First-principles data

monoclinic C₁₆H₂₀O [No. 4] by HSE06 => theoretical minimum direct band gap 5.29 eV, theoretical E_g (with SOC) 4.95 eV
monoclinic PuBO₃ [No. 11] by r2SCAN+U => theoretical minimum direct band gap 1.74 eV, theoretical E_g (with SOC) 1.50 eV
monoclinic RhSiTe [No. 14] by HSE06 => theoretical minimum direct band gap 1.21 eV, theoretical E_g (with SOC) 0.95 eV, theoretical direct band gap with SOC 1.19 eV
monoclinic ScP₂O₇ [No. 4] by HSE06 => theoretical minimum direct band gap 0.54 eV
triclinic Y₂Ge₂O₇ [No. 2] by HSE06 => theoretical minimum direct band gap 5.53 eV, theoretical E_g (with SOC) 5.40 eV
monoclinic Ag₆Ge₂O₇ [No. 4] by HSE06 => theoretical minimum direct band gap 1.31 eV, theoretical E_g (with SOC) 1.13 eV
Ca2TiWO6 [P-1] by HSE06 => theoretical minimum direct band gap 0.69 eV
Cs2HgWCl6 [R-3m] by HSE06 => theoretical minimum direct band gap 1.56 eV
triclinic C₁₈H₃₈N₄O₈ [No. 2] by HSE06 => theoretical minimum direct band gap 6.77 eV, theoretical E_g (with SOC) 6.70 eV
Cs2SrPbBr6 [P4/mmm] by HSE06 => theoretical minimum direct band gap 2.87 eV, theoretical E_g (with SOC) 1.87 eV, theoretical direct band gap with SOC 1.87 eV
trigonal Na₅Cr(PO₄)₂F₂ [No. 147] by HSE06 => theoretical minimum direct band gap 5.27 eV
monoclinic CuSH [No. 4] by HSE06 => theoretical minimum direct band gap 2.78 eV, theoretical E_g (with SOC) 2.75 eV
monoclinic GdInBr₆ [No. 5] by r2SCAN+rVV10 => theoretical minimum direct band gap 3.03 eV
monoclinic ZnGeAsP [No. 9] by GW (G0W0 from r2SCAN) => theoretical minimum direct band gap 1.70 eV, QP weight at the VBM 0.77, Z_CBM 0.78, theoretical E_g (with SOC) 1.64 eV, theoretical direct band gap with SOC 1.66 eV
trigonal Zn₃In₂Se₆ [No. 156] by HSE06 => theoretical minimum direct band gap 0.40 eV, theoretical E_g (with SOC) 0.28 eV, theoretical direct band gap with SOC 0.28 eV
monoclinic Sc₃Am(BO₃)₄ [No. 5] by r2SCAN => theoretical minimum direct band gap 0.89 eV, theoretical E_g (with SOC) 0.67 eV